First-principles data

Na₂CoAlO₄ [C2/m] | PBEsol | formation energy per atom -2.01 eV per atom
rutile HfO₂ [P4₂/mnm], (1 0 0) surface, 7.2-Å-thick slab | LDA (remark: doubtful: it includes the strain energy of another functional's geometry) | surface formation energy 1.67 J/m2